Computed values

We ran DFT-HSE06 on a neutral missing Al atom (Va_{Al}) in VAl12 (Im-3) (52-site supercell) and found that its density of states within about 0.4 eV of the Fermi level is 0.328 states/eV per atom, its spin polarisation near the Fermi level is -22.99 % and its largest spin moment on one atom is 2.112 μB.
When the GdCuIn (10-10) surface (P-62m) (6.4 Å thick) is calculated with DFT-r2SCAN, the density of states within about 0.2 eV of the Fermi level is 0.778 states/eV per atom, the spin polarisation near the Fermi level is 45.26 % and the largest spin moment on one atom is 7.359 μB.
When the (100) surface of AgCu2PSe4 (I-42m) (14.3 Å film) is calculated with DFT (LDA), the ionization energy is 5.4 eV.
When Ti3TaRu2 (P4/mmm) is calculated with r²SCAN+SOC, the density of states within about 0.4 eV of the Fermi level is 0.610 states/eV per atom.